Computed values

compound	space group	method	remark	hole mass in HSE06, in the heaviest direction [mₑ]
BaCuSeF	P4/nmm	HSE06	or more	50
PrB2O4Cl	#2	HSE06	or more, without spin-orbit coupling	50
SrCuSeF	#129	HSE06	or more	50